Calculated properties

Ag2H2P2O7 [Fddd] by r2SCAN → H–O nearest-neighbor distance 1.19 angstrom, P–O nearest-neighbor distance 1.51 angstrom, Ag–O nearest-neighbor distance 2.44 angstrom
Ta₁₄Pt [No. 136] by r2SCAN → ρλ along the worst axis 36.1 ×10⁻¹⁶ Ω m²
Rb3Sc3HfSe8 [R-3m] by HSE06 → calculated minimum direct band gap 1.96 eV, calculated Eg^SOC 1.79 eV, calculated Eg^dir (with SOC) 1.79 eV
Ta₉Nb₂ [No. 12] by r2SCAN → stiffness matrix element C46 -2.2 GPa
CuCo₂(AsO₄)₂ [No. 2] by r2SCAN+U → stiffness matrix element C45 -7.9 GPa, stiffness matrix element C46 7.2 GPa, stiffness matrix element C56 -6.6 GPa
Ta₂MnB₂ [No. 127] by r2SCAN → net magnetization 0.0 μ_B/atom
Rb₃Pa₂USe₆ [No. 12] by r2SCAN+rVV10 → average QTAIM charge of Rb 0.77 e, average QTAIM charge of Pa 1.90 e, average QTAIM charge of U 1.73 e, average QTAIM charge of Se -1.31 e
Ni₂RuZn [No. 123] by r2SCAN → absorptive part of the interband relative permittivity at 0.5 eV 99, absorptive part of the interband relative permittivity at 0.75 eV 80, absorptive part of the interband relative permittivity at 1 eV 59, absorptive part of the interband relative permittivity at 1.25 eV 44, absorptive part of the interband relative permittivity at 1.5 eV 34, absorptive part of the interband relative permittivity at 2 eV 33